Q: What does DFT-PBE give for BaSb2O6(11-20) surface (P-31m, No. 162) (8.1 Å thick layer)?
A: The surface energy is 0.97 J/m².